DFT results

When a free-standing (111) film of 6 cation layers cut from monoclinic (P21/c) ZrO2 (bare, doped with 1 Sr for Zr and 1 O vacancy per 49 Å² cell, dopants in the second cation layer) is calculated with LDA on r2SCAN+rVV10 geometries (remark: the same calculation in r2SCAN+rVV10 missed its lab check; includes a lasting rearrangement of the host), the E_seg relative to the middle of the film (negative means favorable) is -1.069 eV per Sr.